{"formula": "VNi6Ge6", "sg": "P6/mmm", "case": "(10-11) surface, 7.5 Å film", "xc": "DFT-PBEsol", "surface energy γ [J/m^2]": 1.51}
{"formula": "GaScAlN2P", "sg": "Cm, no. 8", "xc": "DFT (LDA)", "calculated energy gap [eV]": 0.86}